YZr4Bi [Cmcm]
functional: DFT (r2SCAN)
cell volume per atom: 25 Å^3/atom

Zr6Rb4SbTe11 [Pm, no. 6]
functional: DFT (r2SCAN)
cell volume per atom: 36 Å^3/atom